Q: What does DFT-PBEsol give for trigonal Pb3Al2La2Ge (P3m1) (+1.6% strain along the [11-20] axis, no transverse cell relaxation)?
A: The average nearest-neighbor distance is 2.951 Å, the shortest Pb nearest-neighbour distance is 2.824 Å and the maximum distance from Pb to its first-shell neighbors is 2.874 Å.

Task: estimate the DFT (r2SCAN) result for hexagonal Ga2Au3Sr (P6/mmm) (remark: doubtful).
Answer: average nearest-neighbor distance 2.781 Å

Task: estimate the rev-vdW-DF2 result for GaAs3Sb4Se4Te8 (Pm) (on the lattice of In3GaSb4Se4Te8).
Answer: average nearest-neighbor distance 2.875 Å and average As-site bond length (6 nearest neighbors) 2.929 Å

Task: estimate the DFT (r2SCAN) result for cubic ordered Sr0.5Ca0.5Y2O4 (F-43m) (biaxially strained by -2.4% in the (001) plane, cell otherwise fixed).
Answer: average nearest-neighbor distance 2.255 Å, shortest Sr nearest-neighbour distance 2.342 Å and maximum distance from Sr to its first-shell neighbors 2.342 Å

Task: estimate the DFT-PBEsol result for Ni3Tl2SeS (R3m) (on the lattice of Pd3Tl2SeS).
Answer: average nearest-neighbor distance 2.384 Å and average Ni-site bond length (2 nearest neighbors) 2.223 Å

Task: estimate the r²SCAN+D3(BJ) result for In3GaSe3S (R3m) (+3.6% shear strain between [11-20] and [0001]).
Answer: average nearest-neighbor distance 2.567 Å, shortest Se nearest-neighbour distance 2.510 Å and maximum distance from Se to its first-shell neighbors 2.621 Å

Q: What does r²SCAN+D3(BJ) give for AuCl3 (P21/c) (+2.25% biaxial strain in the (001) plane, other dimensions held)?
A: The average nearest-neighbor distance is 2.284 Å, the shortest Cl nearest-neighbour distance is 2.258 Å and the maximum distance from Cl to its first-shell neighbors is 2.358 Å.

Q: What does DFT (r2SCAN) give for tetragonal In2GeTe4 (I-4m2) (using the Bi2GeTe4 cell parameters)?
A: The average nearest-neighbor distance is 2.999 Å and the average In-site bond length (6 nearest neighbors) is 3.068 Å.

Task: estimate the DFT (r2SCAN) result for monoclinic Sn4Au2PdCo (C2/m) (biaxially strained by -2.4% in the (100) plane, cell otherwise fixed).
Answer: average nearest-neighbor distance 2.615 Å, shortest Au nearest-neighbour distance 2.679 Å and maximum distance from Au to its first-shell neighbors 2.863 Å

Task: estimate the DFT (r2SCAN) result for trigonal Al6CuNi3 (P3m1) (shear strain of +1.5% between the [1-100] and [0001] directions).
Answer: average nearest-neighbor distance 2.408 Å, shortest Cu nearest-neighbour distance 2.478 Å and maximum distance from Cu to its first-shell neighbors 2.735 Å

Task: estimate the r²SCAN+D3(BJ) result for rhombohedral Sc2GeI2 (R-3m) (using the Sc2GeAt2 cell parameters).
Answer: average nearest-neighbor distance 2.853 Å and average I-site bond length (3 nearest neighbors) 3.009 Å

Task: estimate the hybrid DFT (HSE06) result for In2Al4As5Bi (P3m1) (-2.25% biaxial strain in the (0001) plane, other dimensions held).
Answer: average nearest-neighbor distance 2.484 Å, shortest Bi nearest-neighbour distance 2.613 Å and maximum distance from Bi to its first-shell neighbors 2.696 Å